Within rSCAN, PdNi3Ge2 (P4mm) is found to have an average DOS within approximately ±0.4 eV of the Fermi level of 0.259 states/eV per atom.
Within SevenNet-0 (machine-learned potential), tetragonal La2Ni2SnSiN2 (P4mm) (1/1 superlattice) is found to have a B_0 of 134 GPa.
Within HSE06, trigonal Sr2AgHgBi2 (P3m1) (1/1 superlattice) is found to have a volume per atom of 32 Å^3/atom.
Cu2ScAlO4 (R-3m) (1 + 1 superlattice) was studied in DSH (remark: doubtful: differences from other cells or methods may come from unequal k-meshes, smearings or other settings), where its absorption edge at α = 10 μm⁻¹ equals 4.766 eV, its optical reflectance for 589 nm light equals 12.29 %, its 589 nm refractive index equals 2.080, its 193 nm refractive index equals 2.454 and its extinction coefficient κ (λ = 193 nm) equals 1.659.
Within PBEsol, Ba2SnPbO6 (P4/mmm) (2 + 2 superlattice) is found to have a volume per atom of 15 Å^3/atom.
Within r2SCAN-L, hexagonal Co4PtNi (P6/mmm) is found to have an average DOS within approximately ±0.4 eV of the Fermi level of 0.977 states/eV per atom, a spin polarization near E_F of -73.01 % and a maximum local spin moment of 1.817 Bohr magnetons.
Within r2SCAN, orthorhombic Mn4Fe2Pb3Ge3 (Pmma) (2/2 superlattice) is found to have a calculated VBM–CBM gap of 0.0 eV.
Within LDA, orthorhombic Sr2Mg4CuAu (Amm2) (1/1 superlattice) is found to have an average DOS within approximately ±0.4 eV of the Fermi level of 0.547 states/eV per atom.